formula & symmetry & system & theory & remark & result \\
\hline
ordered In$_{0.5}$Ga$_{0.5}$As & - & recoiling Ga atom, ZB with CuAu ordering, 4 As nearest neighbours, 144-atom cell, 0 K, PKA direction [0.32 -1 -0.62], 23° off the nearest-neighbour bond, straight-line miss distance 1.0 Å at the As atom 2.3 Å ahead & r2SCAN molecular dynamics & - & peak displacement of the struck atom (20.6 eV recoil) 3.54 Å; peak displacement of the struck atom (22.6 eV recoil) 3.84 Å; peak displacement of the struck atom (24.8 eV recoil) 4.17 Å \\
IGZO & - & recoiling O atom, layered, Ga/Zn-ordered, axes b < a < c, PKA bonded to 1 Ga and 3 In, 182-atom supercell, 0 K, recoil ~3° off [001], 56° from the closest bond direction, impact parameter 1.7 Å to the O atom 4.5 Å ahead & r2SCAN molecular dynamics & - & peak displacement of the struck atom (11.9 eV recoil) 2.48 Å; peak displacement of the struck atom (14.3 eV recoil) 3.00 Å; peak displacement of the struck atom (17.2 eV recoil) 5.58 Å \\
hafnium oxide & - & recoiling O atom, monoclinic baddeleyite, a < b < c, β = 99°, PKA coordinated by 3 Hf, 192-atom supercell at 0 K, recoil direction about 3° from [001] and 69° from the direction to a bonded neighbor, impact parameter 1.0 Å to the O atom 2.6 Å ahead & r2SCAN molecular dynamics & may be off, as a trajectory didn't conserve energy well & peak displacement of the struck atom (24.8 eV recoil) 4.80 Å \\
silica & - & recoiling Si atom, alpha-quartz phase, 4 bonds to oxygen, simulation cell of 180 atoms at 0 K, initial velocity roughly 3° from [0001] and 42° from head-on to a bonded neighbour, O atom 4.3 Å forward along that line and 0.9 Å off it & r2SCAN molecular dynamics & - & peak displacement of the struck atom (42.8 eV recoil) 5.37 Å; peak displacement of the struck atom (46.9 eV recoil) 6.52 Å; peak displacement of the struck atom (51.4 eV recoil) 7.76 Å \\
BN & F-43m & recoiling N atom, bonded to 4 B, 184-atom cell at 0 K, kicked along [-0.08 -1 -0.75], 33° from pointing at a bonded neighbour, on a line that passes 0.4 Å from the N atom 2.5 Å ahead & r2SCAN molecular dynamics & - & peak displacement of the struck atom (11.9 eV recoil) 0.83 Å; peak displacement of the struck atom (17.2 eV recoil) 1.06 Å; peak displacement of the struck atom (20.6 eV recoil) 1.23 Å; peak displacement of the struck atom (24.8 eV recoil) 2.13 Å; peak displacement of the struck atom (29.7 eV recoil) 2.48 Å; peak displacement of the struck atom (32.6 eV recoil) 2.68 Å \\